First-principles data

compound	case	functional	remark	result
alpha-cristobalite SiO2 (101) surface carrying 4.9 × 10¹⁴ single silanols/cm²	band of the Si-O stretch of OH bonded to Si (mixed with the motion of the slab's own bonds; bend of OH bonded to Si; the higher in wavenumber of 2 such; 6 modes per cell) at the reacting site after the step O-SiMe3* + BCl3 → O-BCl2* + SiMe3Cl (earlier: SiMe3(NMe2) binds at O-H and loses NMe2 as HNMe2), 1.6 nm² cell	rev-vdW-DF2	the product may have lower forms	mean bond length ⟨r⟩ of the stretching bonds 1.636 Å
isolated slab with 8 metal-atom layers built from bulk P21/c HfO2 in the (011) orientation	with 3 × (O added as a peroxide) on each face per 37 Å² cell	r2SCAN on r2SCAN+rVV10 geometries	not checked against measurements	vacuum-level difference ΔE_vac between the two sides (absolute value) 0.01 eV